DFT results

crystal & symmetry & system & method & remark & result \\
\hline
c-In$_{2}$O$_{3}$ & - & C$_\text{O}$–H$_\text{i}$ pair, most stable geometry for each charge state & HSE06 & a charge isn't stable at this strain; not checked against measurements & ΔE$_{f}$ at +2% biaxial strain in the (001) plane, lowest-energy defect orientation, q = -1, E$_{F}$ = E$_{VBM}$ -252 meV \\
MgO & Fm-3m & B on Mg's site next to a vacancy of Mg, in its lowest form at each charge & HSE06 & the supercell may bias an open shell's anisotropy; a charge isn't stable at this strain; not checked against measurements & E$_{f}$(ε) − E$_{f}$(0) for charge state q = 0, biaxial strain ε = +2% in the (001) plane, most favorable orientation -128 meV \\